{"formula": "monoclinic AuSbS2", "sg": "No. 14", "xc": "hybrid DFT (HSE06)", "calculated band gap [eV]": 1.6}
{"formula": "orthorhombic NaAg2Tl intermetallic", "sg": "No. 51", "xc": "DFT (r2SCAN)", "formation energy [eV/atom]": 0.0}
{"formula": "Tc4Os4CN", "sg": "P-6m2", "xc": "DFT (r2SCAN)", "reflectance at 58.4 nm by TDDFT [%]": 37.5, "reflectance at 30.4 nm by TDDFT [%]": 0.75, "depth of absorption at 58.4 nm by TDDFT [nm]": 4.0, "depth of absorption at 30.4 nm by TDDFT [nm]": 20.2}
{"formula": "cubic calcium cobalt titanium oxide CaCo3Ti4O12", "sg": "No. 204", "xc": "r2SCAN+U, with HSE06's ε∞", "highest vibration at Γ, with the longitudinal shift [cm⁻¹]": 780, "largest principal refractive index": 2.38}
{"formula": "orthorhombic lutetium orthoaluminate", "xc": "hybrid DFT (HSE06)", "calculated least direct gap [eV]": 7.76}
{"formula": "trigonal Li4Cu2Te2Se", "sg": "No. 164", "xc": "r2SCAN+D4", "density [g/cm³]": 4.65, "energy above competing phases [meV/atom]": 78}
{"formula": "CsMgH3", "sg": "P63/mmc", "xc": "Boltzmann equation in r2SCAN", "share of the lattice thermal conductivity that is tunnelling between modes at 300 K by the Boltzmann equation in r2SCAN [%]": 7.00, "ratio of the lattice thermal conductivity in r2SCAN at 300 K in the best direction to that in the worst": 1.2, "lattice thermal conductivity in r2SCAN at 300 K in the worst direction [W/(m K)]": 2.65, "mean width of the phonons, as a share of their frequency, in r2SCAN at 300 K [%]": 2.7, "mean lattice thermal conductivity at 300 K by the Boltzmann equation in r2SCAN [W/(m K)]": 2.99}
{"formula": "trigonal Sc3BeB3S", "sg": "No. 156", "xc": "DFT (r2SCAN)", "bulk modulus [GPa]": 144}
{"formula": "orthorhombic BaAu2SiSe4", "sg": "No. 23", "xc": "DFT (r2SCAN)", "electronic permittivity by r2SCAN": 6.83}
{"formula": "tetragonal lithium copper vanadium sulfide LiCu5V2S8", "sg": "No. 111", "xc": "hybrid DFT (HSE06)", "density [g/cm³]": 3.35, "energy above competing phases [meV/atom]": 7}
{"formula": "hexagonal barium hafnium selenide BaHfSe3", "sg": "No. 194", "case": "gap: HSE06, wavelength: 248, period: 100, width: 30, height: 150", "xc": "r2SCAN+U with the gap of HSE06, with independent particles", "film's refractive index n at 248 nm": 2.36, "film's extinction coefficient k at 248 nm": 1.64}
{"formula": "cubic zirconium rhodium arsenide ZrRhAs", "sg": "No. 216", "xc": "DFT-PBEsol", "shear modulus [GPa]": 63, "Young's modulus [GPa]": 168}
{"formula": "triclinic TlLa2NbMo2O12", "sg": "No. 2", "xc": "DFT (r2SCAN)", "shear modulus [GPa]": 22, "Young's modulus [GPa]": 59}
{"formula": "tetragonal cadmium manganese oxide Cd3MnO4", "sg": "No. 139", "xc": "r2SCAN+U", "largest atomic moment [μB]": 4.26, "magnetisation [T]": 0.00, "lead of parallel spins over the best other order [meV per magnetic atom]": -18.7}
{"formula": "monoclinic CsCuPTeSe2", "sg": "No. 14", "xc": "hybrid DFT (HSE06)", "calculated band gap [eV]": 2.3}
{"formula": "LiCa2Y2AsS4", "sg": "C2/m", "xc": "r2SCAN+rVV10", "density [g/cm³]": 3.46, "energy above competing phases [meV/atom]": 59, "cohesive energy [eV/atom]": 5.17}